DFT results

With HSE06, we obtain for an O vacancy near the interface of orthorhombic Hf0.5Zr0.5O2(100) on amorphous SiO2 (3.0 Å into the orthorhombic Hf0.5Zr0.5O2 from interface 1, at a site bonded to 2 Hf + 2 Zr) (remark: one site in one model; a nearby site is lower; a lower state of another sort isn't counted; this method missed its lab check; includes rebonding) a vertical level above valence band of orthorhombic Hf0.5Zr0.5O2 (charge +2 to +1) of 5.23 eV, a relaxation energy after the vertical transition (charge +2 to +1) of 1.17 eV, a vertical level above valence band of orthorhombic Hf0.5Zr0.5O2 (charge +1 to +2) of 2.66 eV, a relaxation energy after the vertical transition (charge +1 to +2) of 1.40 eV and a mass-weighted displacement ΔQ between the charge states (+2/+1) of 6.8 amu^½ Å.